PET-OMat-S (machine-learned potential) predicts that RbBiS2 (R-3m) has a ΔH_f of -0.77 eV per atom.
r²SCAN predicts that Sr4AuHg3 (Pmm2) has a ΔH_f of -0.61 eV per atom.
r2SCAN+rVV10 gives PbTi4O9 (C2) a ΔH_f of -3.03 eV per atom.
PET-OMAD-S (machine-learned potential) gives TiMoRuIr5 (Pmm2) a ΔH_f of -0.48 eV per atom.
HSE predicts that CrPt4PdP (P4/mmm) (remark: doubtful: it includes the strain energy of another functional's geometry) has a ΔH_f of -0.51 eV per atom.
PET-OMat-S (machine-learned potential) gives Pd3Au2In2 (C2/m) a ΔH_f of -0.38 eV per atom.
SOGGA gives CuGe2As3 (Cc) a ΔH_f of 0.01 eV per atom.
optB86b-vdW predicts that TaCoCu4 (F-43m) has a ΔH_f of 0.09 eV per atom.
GGA-PBEsol gives HfTi3P2 (I4mm) a ΔH_f of -1.17 eV per atom.
r2SCAN+D3(BJ) gives antimony pentachloride (P63/mmc) a ΔH_f of -0.85 eV per atom.
LAK gives MgPt2Al (P4/mmm) a ΔH_f of -1.01 eV per atom.
HSE predicts that Mo2CrN (P63/mmc) (remark: doubtful: it includes the strain energy of another functional's geometry) has a ΔH_f of 0.15 eV per atom.